Simulation summary

Task: estimate the PBE result for WMoO6 (Amm2) (at 6 GPa) (remark: doubtful).
Answer: m_e* 0.43 m₀

Task: estimate the PBEsol result for SiCO4 (C2, #5) (under 2.5 GPa pressure) (remark: doubtful).
Answer: m_e* 3.71 m₀

Q: What does PBE+D3(BJ) give for Ga4TeSe2S (P3m1)?
A: The m_e* is 0.11 m₀.

Task: estimate the PBEsol result for Hf2Si3C5 (P3m1, #156).
Answer: m_e* 0.74 m₀

Task: estimate the LDA result for sodium selenite (P321, #150) ((0001) biaxial strain, ε = +2.25%).
Answer: m_e* 1.14 m₀

Q: What does PBE give for barium disulfide (C2/c, #15) ([100]–[010] shear strain: +2.25%) (remark: doubtful)?
A: The m_e* is 0.44 m₀.

Q: What does GLLB-SC give for ordered Mg0.5Zn0.5Te (P3m1, #156) ((0001) biaxial strain, ε = -2.4%)?
A: The m_e* is 0.15 m₀.

Task: estimate the PBEsol result for MoCrO6 (Amm2) (+3.6% biaxial strain in the (001) plane, other dimensions held) (remark: doubtful).
Answer: m_e* 1.17 m₀